[Stillinger-Weber (force field)] ZnCd₃S₂Se₂ (Cm, monoclinic): cell volume per atom = 25.0 Å3/atom
[r2SCAN] Cd2SnMgO4 (P4mm), at 2.5 GPa: cell volume per atom = 13.8 Å3/atom